Formula, Symmetry, Functional, Remark, Formation energy [eV per atom]
HfSn2S2Se4, Cm, r2SCAN+rVV10, doubtful: it includes the strain energy of another functional's geometry, -0.82